| Crystal | Symmetry | Case | Functional | Remark | Result |
|---|---|---|---|---|---|
| W₂Ta₄CN₅ | No. 6 | O at the N position (ON) (site 5 of 5), 1 of 10 replaced | DFT-PBEsol | - | substitution energy -0.6 eV |
| Mo₂Ti | No. 11 | - | DFT-PBEsol | - | lattice constant a 2.748 Å; lattice constant b 4.413 Å; lattice constant c 7.614 Å; density 8.624 g/cm³; mean distance to the nearest neighbour 2.667 Å; β of the conventional cell 90.48 ° |
| SbGaSe₂Te | No. 12 | 2D form, 2 ML | vdW-DF-C09 | - | cleavage energy 0.2 J/m² |
| Hf2ZrCN2 | Imm2 | neutral Zr vacancy, under -1% of biaxial strain in the (001) plane (on the ordered crystal's own axes), 30-atom cell, from the pure elements | vdW-DF-cx | doubtful: it includes the strain energy of another functional's geometry | formation energy 4.5 eV |